DFT results

Sr2Pd2Cu [Immm] | r²SCAN | density of states at the Fermi energy 0.31 per eV per atom
MgZrCuAu [F-43m] | r²SCAN | number of electrons in occupied 4d states per Zr atom 3.5 | centroid of the occupied Zr 4d PDOS (EF = 0) -2.20 eV | number of electrons in occupied 3d states per Cu atom 9.7 | centroid of the occupied Cu 3d PDOS (EF = 0) -2.97 eV | number of electrons in occupied 5d states per Au atom 9.6 | centroid of the occupied Au 5d PDOS (EF = 0) -5.39 eV
NaAlSiS4 [Cmcm] | r2SCAN+SOC | spin-splitting energy ΔE (VB) 0.00 meV | α (VB spin splitting) 0.00 eV Å | spin-orbit-induced spin splitting in the conduction band 0.00 meV | conduction band spin splitting parameter αc 0.00 eV Å
La2Mg4IrCu [Amm2] | r²SCAN | ρ × λ (worst axis) 55.4 ×10⁻¹⁶ Ω m²
La3Ag4Si2 [C2/m] | r²SCAN | C44 35.4 GPa | C55 33.2 GPa | C66 33.6 GPa | C15 -12.4 GPa | C25 -5.3 GPa | C35 -12.7 GPa
Ba3Ge2Sb2 [Immm] | r2SCAN+rVV10 | unscreened plasma energy of the conduction electrons 2.72 eV | minimum principal-axis bare plasma energy ħω_p,min 1.68 eV | ħω of the lowest plasmon 10.32 eV | solar absorptance of an opaque sample 59 % | luminous transmittance T_lum for a 10 nm thin film 44 % | hyperbolic window width 0.12 eV
La2Pd6B [R-3m] | r²SCAN | imaginary part of the dielectric constant due to interband transitions at 3 eV 14 | imaginary part of the dielectric constant due to interband transitions at 5 eV 10
SrMg6Ge2 [P4/mmm] | r²SCAN | imaginary part of the dielectric constant due to interband transitions at 0.5 eV 36 | imaginary part of the dielectric constant due to interband transitions at 0.75 eV 24 | imaginary part of the dielectric constant due to interband transitions at 1 eV 37 | imaginary part of the dielectric constant due to interband transitions at 1.25 eV 27 | imaginary part of the dielectric constant due to interband transitions at 1.5 eV 27 | imaginary part of the dielectric constant due to interband transitions at 2 eV 31
Fr2VI6 [R-3m] | r2SCAN+U+rVV10 | absorption cross section per unit volume of a small sphere in water from 400 to 700 nm 6.3 μm²/μm³ | absorption cross section per unit volume of a small sphere in water from 700 to 1350 nm 3.5 μm²/μm³
SrCaMnTe3 [Cmcm] | r2SCAN+rVV10 | convex hull distance ΔE_hull 44 meV atom⁻¹ | cohesive energy of the solid 3.99 eV/atom | D_calc 4.92 g/cm^3 | heat of formation with spin-orbit effects included -1.459 eV/atom
Ba2Sr3Sb4 [P21/c] | r2SCAN+rVV10 | me* (DOS) 3.6 m_0 | 300 K effective density of conduction-band states NC 1.7e+20 cm⁻³ | energy separation to the next conduction band 0.00 eV | effective mass of a hole (m*h) 0.99 m_0 | hole density-of-states effective mass 1.5 m_0 | 300 K effective density of valence-band states NV 4.7e+19 cm⁻³
Cs6MgBr8 [Fm-3m] | HSE | theoretical minimum vertical gap between the valence and conduction bands 4.98 eV | theoretical Eg (with SOC) 4.76 eV | theoretical Eg^dir (with SOC) 4.81 eV